Simulation summary

Q: What does HISS give for the As_N-Va_N associate in wurtzite GaN (net spin 1 μB at charge +2 and 0 μB at charge +1) (remark: one charge is never the lowest (negative U))?
A: The mass-weighted displacement ΔQ between the charge states (+2/+1) is 3.29 amu^½ Å and the largest displacement of an atom between the charge states (+2/+1) is 0.24 Å.

Q: What does HSE06 give for vanadium (V, which isn't a vacancy) on Si's site in Si2N2O [Cmc21] (net spin 0 μB at charge +1 and 1 μB at charge 0)?
A: The mass-weighted displacement ΔQ between the charge states (+1/0) is 1.37 amu^½ Å and the largest displacement of an atom between the charge states (+1/0) is 0.17 Å.

Task: estimate the HSE06 result for the In_Hf-Hᵢ associate in m-HfO₂ (net spin 1 μB at charge +1 and 0 μB at charge 0).
Answer: mass-weighted displacement ΔQ between the charge states (+1/0) 3.20 amu^½ Å and largest displacement of an atom between the charge states (+1/0) 0.26 Å

Task: estimate the r2SCAN result for the N_O-Va_Zn associate in InGaZnO₄ [P2/m, No. 10] (with its cations ordered, on the O site with 2 Ga + 2 Zn neighbours at a mean 1.99 Å, net spin 1 μB at charge +2 and 2 μB at charge +1, in a metastable form at charge +2) (remark: the same atoms are lower as another defect).
Answer: mass-weighted displacement ΔQ between the charge states (+2/+1) 5.03 amu^½ Å and largest displacement of an atom between the charge states (+2/+1) 0.37 Å

Task: estimate the DD-r2SCAN result for interstitial Ta in alpha-Al2O3 [R-3c] (net spin 2 μB at charge -1 and 1 μB at charge -2, in a metastable form at charge -1) (remark: one charge is never the lowest (negative U)).
Answer: mass-weighted displacement ΔQ between the charge states (-1/-2) 2.04 amu^½ Å and largest displacement of an atom between the charge states (-1/-2) 0.16 Å

Task: estimate the HSE06 result for O-site N near the a-HfO₂/a-InGaZn₄O₇ interface (4.0 Å into the amorphous InGaZn4O7 from interface 2, at a site bonded to 1 Ga + 2 Zn) (remark: one site in one model; the glass itself may hold the carrier; includes a wider rearrangement of the stack; not converged with the cell's size; an unsure charge correction; this method missed its lab check; includes rebonding).
Answer: mass-weighted displacement ΔQ between the charge states (+5/+2) 30.3 amu^½ Å

Task: estimate the HSE06 result for the point defect Sn_Mg in rock-salt MgO (net spin 0 μB at charge +2 and 1 μB at charge +1) (remark: one charge is never the lowest (negative U)).
Answer: mass-weighted displacement ΔQ between the charge states (+2/+1) 1.32 amu^½ Å and largest displacement of an atom between the charge states (+2/+1) 0.13 Å

Q: What does r2SCAN give for the point defect Oᵢ in monoclinic ZrO₂ (net spin 1 μB at charge -1 and 0 μB at charge -2) (remark: one charge is never the lowest (negative U))?
A: The mass-weighted displacement ΔQ between the charge states (-1/-2) is 3.56 amu^½ Å and the largest displacement of an atom between the charge states (-1/-2) is 0.40 Å.

Q: What does HISS give for a defect pair of vanadium replacing Si and a vacant C site in 4H-SiC (on the hexagonal site of C and the quasi-cubic site of Si, net spin 1 μB at charge +2 and 2 μB at charge +1, in a metastable form at charge +1)?
A: The mass-weighted displacement ΔQ between the charge states (+2/+1) is 0.98 amu^½ Å and the largest displacement of an atom between the charge states (+2/+1) is 0.10 Å.

Task: estimate the HISS result for Al on Si's site next to Si on N's site in β-Si3N4 [P63/m] (on the N site with 3 Si neighbours at a mean 1.74 Å, net spin 0 μB at charge 0 and 1 μB at charge -1, in a metastable form at charge 0) (remark: one charge is never the lowest (negative U); the pair isn't bound at some charges).
Answer: mass-weighted displacement ΔQ between the charge states (0/-1) 4.70 amu^½ Å and largest displacement of an atom between the charge states (0/-1) 0.74 Å

Q: What does HSE06 give for the Zr_Ga-Va_Ga associate in beta-Ga₂O₃ (on the Ga site with 4 O neighbours at a mean 1.84 Å and the Ga site with 4 O neighbours at a mean 1.84 Å, net spin 1 μB at charge -1 and 0 μB at charge -2, in a metastable form at charge -1) (remark: it has rearranged away from the named sites; one charge is never the lowest (negative U))?
A: The mass-weighted displacement ΔQ between the charge states (-1/-2) is 2.64 amu^½ Å and the largest displacement of an atom between the charge states (-1/-2) is 0.14 Å.

Task: estimate the HSE06 result for the point defect Alᵢ in wurtzite AlN [P6₃mc, No. 186] (net spin 0 μB at charge +3 and 1 μB at charge +2, in a metastable form at charge +2) (remark: one charge is never the lowest (negative U)).
Answer: mass-weighted displacement ΔQ between the charge states (+3/+2) 5.24 amu^½ Å and largest displacement of an atom between the charge states (+3/+2) 0.63 Å

Task: estimate the DD-r2SCAN result for the Zn_Si-Zn_Si associate in diamond cubic Si (net spin 1 μB at charge -1 and 0 μB at charge -2).
Answer: mass-weighted displacement ΔQ between the charge states (-1/-2) 0.90 amu^½ Å and largest displacement of an atom between the charge states (-1/-2) 0.05 Å

Q: What does HSE06 give for an O vacancy near the interface of a Hf₀.₅Zr₀.₅O₂ and SiO₂ bilayer on Si(001), Hf₀.₅Zr₀.₅O₂ outermost (0.6 Å into the amorphous SiO2 from interface 2, the first interface of SiO2 with Hf0.5Zr0.5O2, at a site bonded to 2 Si) (remark: one site in one model; one charge is only metastable; not converged with the cell's size; this method missed its lab check; includes rebonding)?
A: The mass-weighted displacement ΔQ between the charge states (+2/0) is 20.9 amu^½ Å.

Q: What does HSE06 give for interstitial H near the amorphous SiO₂/β-Ga₂O₃(010) interface (1.6 Å into the amorphous SiO2 from interface 2, bonded to 1 O at charge +1, bonded to 1 Ga at charge -1) (remark: one site in one model; its depth differs with its charge; this method missed its lab check; includes rebonding)?
A: The mass-weighted displacement ΔQ between the charge states (+1/-1) is 8.9 amu^½ Å.

Q: What does DD-r2SCAN give for the point defect Pd_Ti in rutile TiO₂ (net spin 0 μB at charge 0 and 1 μB at charge -1) (remark: depends on the cell's size)?
A: The mass-weighted displacement ΔQ between the charge states (0/-1) is 1.58 amu^½ Å and the largest displacement of an atom between the charge states (0/-1) is 0.13 Å.

Q: What does HSE06 give for an Al vacancy near the interface of Al2O3 on Al0.25Ga0.75N(0001) (0.8 Å into the Al0.25Ga0.75N from interface 1, the Ga face, (0001), of Al0.25Ga0.75N against Al2O3, at a site bonded to 3 N + 1 O) (remark: one site in one model; includes a wider rearrangement of the stack; not converged with the cell's size; this method missed its lab check; includes rebonding)?
A: The mass-weighted displacement ΔQ between the charge states (+1/-1) is 18.6 amu^½ Å.

Q: What does HSE06+D3(BJ) give for an O vacancy near the interface between amorphous HfO₂ and monolayer WS₂, HfO₂ on top (1.6 Å into the amorphous HfO2 from interface 2, at a site bonded to 3 Hf) (remark: one site in one model; one charge is only metastable; the defect moves or rebonds away from this site; not converged with the cell's size; a lower structure may be missing; this method missed its lab check; includes rebonding)?
A: The mass-weighted displacement ΔQ between the charge states (+2/0) is 14.8 amu^½ Å.

Q: What does HSE06 give for an As vacancy near the interface of pseudomorphic Al₀.₂₅Ga₀.₇₅As on GaAs(001) (5.0 Å into the Al0.25Ga0.75As from interface 1, at a site bonded to 1 Al + 3 Ga) (remark: one site in one model; one charge is only metastable; this method missed its lab check)?
A: The mass-weighted displacement ΔQ between the charge states (+3/+1) is 13.0 amu^½ Å.

Task: estimate the r2SCAN result for Mn on In's site in bixbyite In2O3 [Ia-3] (on the In site with 6 O neighbours at a mean 2.18 Å, net spin 3 μB at charge +1 and 4 μB at charge 0, in a metastable form at charge 0) (remark: one charge would lose its carrier to a band).
Answer: mass-weighted displacement ΔQ between the charge states (+1/0) 2.46 amu^½ Å and largest displacement of an atom between the charge states (+1/0) 0.28 Å

Q: What does DD-r2SCAN give for the point defect Si_Sn in tetragonal rutile SnO₂ (net spin 1 μB at charge +1 and 0 μB at charge 0)?
A: The mass-weighted displacement ΔQ between the charge states (+1/0) is 3.63 amu^½ Å and the largest displacement of an atom between the charge states (+1/0) is 0.28 Å.

Task: estimate the DD-r2SCAN result for the point defect Bᵢ in low quartz (SiO₂) (net spin 1 μB at charge 0 and 0 μB at charge -1, in a metastable form at charge -1) (remark: one charge is never the lowest (negative U)).
Answer: mass-weighted displacement ΔQ between the charge states (0/-1) 7.35 amu^½ Å and largest displacement of an atom between the charge states (0/-1) 0.80 Å

Task: estimate the HSE06 result for the point defect S_O in HfZrO₄ [Pc, No. 7] (on the O site with 2 Hf + 2 Zr neighbours at a mean 2.19 Å, net spin 0 μB at charge +4 and 1 μB at charge +3, in a metastable form at charge +3) (remark: it has rearranged away from the named sites; one charge is never the lowest (negative U)).
Answer: mass-weighted displacement ΔQ between the charge states (+4/+3) 5.53 amu^½ Å and largest displacement of an atom between the charge states (+4/+3) 0.70 Å

Task: estimate the HSE06 result for an O vacancy near the interface of HfO2/SiO2 on Si(001) (model 2) (0.3 Å into the amorphous HfO2 from interface 3, the second interface of SiO2 with HfO2, at a site bonded to 3 Hf) (remark: one site in one model; one charge is only metastable; the defect moves or rebonds away from this site; not converged with the cell's size; a lower structure may be missing; this method missed its lab check; includes rebonding).
Answer: mass-weighted displacement ΔQ between the charge states (+2/+1) 24.6 amu^½ Å

Q: What does HISS give for interstitial H in Cu2O [Pn-3m] (net spin 1 μB at charge 0 and 0 μB at charge -1, in a metastable form at charge -1)?
A: The mass-weighted displacement ΔQ between the charge states (0/-1) is 2.02 amu^½ Å and the largest displacement of an atom between the charge states (0/-1) is 0.10 Å.

Task: estimate the HSE06 result for V_Ga near the interface of SiO₂ on polar Al₀.₂₅Ga₀.₇₅N surfaces (3.9 Å into the Al0.25Ga0.75N from interface 2, the N face, (000-1), of Al0.25Ga0.75N against SiO2, at a site bonded to 4 N) (remark: one site in one model; the defect moves or rebonds away from this site; this method missed its lab check; includes rebonding).
Answer: mass-weighted displacement ΔQ between the charge states (+2/0) 11.5 amu^½ Å

Task: estimate the HISS result for the point defect Hᵢ in bixbyite Y₂O₃ (net spin 0 μB at charge +1 and 1 μB at charge 0) (remark: one charge is never the lowest (negative U)).
Answer: mass-weighted displacement ΔQ between the charge states (+1/0) 2.88 amu^½ Å and largest displacement of an atom between the charge states (+1/0) 0.15 Å

Q: What does HSE06 give for Hf-site Zn near the a-HfO₂/a-InGa₃Zn₂O₈ interface (5.6 Å into the amorphous HfO2 from interface 2, at a site bonded to 7 O) (remark: one site in one model; a metastable level; includes a wider rearrangement of the stack; involves a charge at which the stack's own anions bond to each other; not converged with the cell's size; this method missed its lab check; includes rebonding)?
A: The mass-weighted displacement ΔQ between the charge states (0/-1) is 6.6 amu^½ Å.

Q: What does DD-r2SCAN give for the point defect Au_Si in zinc-blende SiGe [F4̄3m, No. 216] (an ordered alloy, net spin 2 μB at charge +1 and 1 μB at charge 0) (remark: the spin is unsure)?
A: The mass-weighted displacement ΔQ between the charge states (+1/0) is 2.12 amu^½ Å and the largest displacement of an atom between the charge states (+1/0) is 0.09 Å.

Task: estimate the DD-r2SCAN result for Cu on B's site in BN [F-43m] (net spin 3 μB at charge +1 and 2 μB at charge 0).
Answer: mass-weighted displacement ΔQ between the charge states (+1/0) 0.68 amu^½ Å and largest displacement of an atom between the charge states (+1/0) 0.06 Å

Task: estimate the HSE06 result for interstitial oxygen close to the interface between SiO₂ and GaN(11̄00) (0.5 Å into the amorphous SiO2 from interface 1, bonded to 2 Si at charge 0, bonded to 2 Si at charge -2) (remark: one site in one model; the defect moves or rebonds away from this site; not converged with the cell's size; this method missed its lab check; includes rebonding).
Answer: mass-weighted displacement ΔQ between the charge states (0/-2) 10.2 amu^½ Å

Q: What does HSE06 give for interstitial H near the interface of SiO2 on relaxed Si0.25Ge0.75(001) (5.7 Å into the amorphous SiO2 from interface 2, bonded to 1 O at charge +1, bonded to 1 Si at charge -1) (remark: one site in one model; one charge is only metastable; its depth differs with its charge; this method missed its lab check; includes rebonding)?
A: The mass-weighted displacement ΔQ between the charge states (0/-1) is 6.2 amu^½ Å.